* rhombohedral Al4Ni2IrRu [R-3m, #166]: HISS near-Fermi-level density of states (DOS, window half-width ≈ 0.2 eV) 0.400 states/eV per atom
* orthorhombic MoCrAs2(010) surface [Pmc21, #26], 6.2 Å slab: DFT (PBEsol) near-Fermi-level density of states (DOS, window half-width ≈ 0.2 eV) 0.871 states/eV per atom
* cubic Ni3Si [Pm-3m, #221]: SCAN+rVV10 near-Fermi-level density of states (DOS, window half-width ≈ 0.2 eV) 0.542 states/eV per atom, ⟨v_F⟩ 1.575 10⁵ m/s
* monoclinic Ge2SnTe4 [C2/m, #12]: DFT (PBEsol) near-Fermi-level density of states (DOS, window half-width ≈ 0.2 eV) 0.375 states/eV per atom, G_Hill 15.36 GPa, Young's modulus (Voigt–Reuss–Hill average) 40.61 GPa, Poisson's ratio (Voigt–Reuss–Hill average) 0.322, polycrystalline longitudinal sound velocity 3.039 km/s, polycrystalline transverse sound velocity 1.557 km/s
* trigonal AlCo2Si2(10-10) surface [P-3m1, #164], 13.5 Å slab: r2SCAN meta-GGA near-Fermi-level density of states (DOS, window half-width ≈ 0.2 eV) 0.380 states/eV per atom
* monoclinic ReMoS3Se [P2/m, #10], 2D sheet, N = 2 layers: rev-vdW-DF2 near-Fermi-level density of states (DOS, window half-width ≈ 0.2 eV) 0.519 states/eV per atom
* hexagonal RhLa2As2(11-20) surface [P63/mmc, #194], 8.5 Å slab: r2SCAN+rVV10 near-Fermi-level density of states (DOS, window half-width ≈ 0.2 eV) 0.680 states/eV per atom
* trigonal Zn4Pd2Pt3(10-11) surface [P-3m1, #164], 10.1 Å slab: HSE06 hybrid DFT near-Fermi-level density of states (DOS, window half-width ≈ 0.2 eV) 0.255 states/eV per atom
* V2Ti, (10-10)-oriented slab, thickness ≈ 13 Å, Ta substituted for the outermost V: DFT (PBEsol) near-Fermi-level density of states (DOS, window half-width ≈ 0.2 eV) 1.661 states/eV per atom
* YbCu2Si2 [I4/mmm], (100) surface, 5.9 Å film: HISS near-Fermi-level density of states (DOS, window half-width ≈ 0.2 eV) 0.287 states/eV per atom
* ThCd2 [P6/mmm], (10-11) surface, 13.3 Å film: HSE06 hybrid DFT (remark: doubtful) near-Fermi-level density of states (DOS, window half-width ≈ 0.2 eV) 0.581 states/eV per atom
* V3AsN [Cmcm], (110) surface, 11.7 Å film: DFT (PBEsol) (remark: doubtful: the cells may differ in a second way, such as a distortion that only some of them made, so their differences needn't come from the stated change) near-Fermi-level density of states (DOS, window half-width ≈ 0.2 eV) 0.783 states/eV per atom
* tetragonal SnV(001) surface [I4/mmm, #139], 14.8 Å slab: rSCAN near-Fermi-level density of states (DOS, window half-width ≈ 0.2 eV) 0.591 states/eV per atom
* tetragonal GaCaBa(101) surface [P4/nmm, #129], 4.3 Å slab: HSE06 hybrid DFT near-Fermi-level density of states (DOS, window half-width ≈ 0.2 eV) 0.896 states/eV per atom
* orthorhombic AlAg5(010) surface [Cmmm, #65], 6.0 Å slab: r2SCAN meta-GGA near-Fermi-level density of states (DOS, window half-width ≈ 0.2 eV) 0.366 states/eV per atom
* orthorhombic RuNb3(010) surface [Immm, #71], 9.0 Å slab: DFT (PBEsol) near-Fermi-level density of states (DOS, window half-width ≈ 0.2 eV) 0.856 states/eV per atom
* cubic USi3 [Pm-3m, #221]: r2SCAN+rVV10 near-Fermi-level density of states (DOS, window half-width ≈ 0.2 eV) 0.681 states/eV per atom, ⟨v_F⟩ 4.645 10⁵ m/s
* tetragonal Al5Ni3Pt2(110) surface [P4/mmm, #123], 8.3 Å slab: r2SCAN meta-GGA near-Fermi-level density of states (DOS, window half-width ≈ 0.2 eV) 0.446 states/eV per atom
* Cr2Mn, (0001) film, about 12 Å thick ({111} on the underlying cubic axes): DFT (PBEsol) near-Fermi-level density of states (DOS, window half-width ≈ 0.2 eV) 1.330 states/eV per atom
* Bi2La3Se, (10-10)-oriented slab, slab thickness of about 12 Å, indexed in the ordered cell, Bi atoms nearest the surface replaced with Sb: DFT-LDA near-Fermi-level density of states (DOS, window half-width ≈ 0.2 eV) 0.682 states/eV per atom
* Ti2Fe3Pt4 [C2/m]: BEEF-vdW near-Fermi-level density of states (DOS, window half-width ≈ 0.2 eV) 0.801 states/eV per atom, electron spin polarization in an energy window around E_F -22.72 %, highest spin moment of any atom 2.628 μ_B
* monoclinic Pt5B2(001) surface [C2/c, #15], 11.4 Å slab: r2SCAN+SOC near-Fermi-level density of states (DOS, window half-width ≈ 0.2 eV) 0.465 states/eV per atom
* orthorhombic WAs2(010) surface [Cmc21, #36], 17.6 Å slab: rev-vdW-DF2 near-Fermi-level density of states (DOS, window half-width ≈ 0.2 eV) 0.366 states/eV per atom
* orthorhombic Nb2ScB4(010) surface [Immm, #71], 5.0 Å slab: r2SCAN+rVV10 near-Fermi-level density of states (DOS, window half-width ≈ 0.2 eV) 0.735 states/eV per atom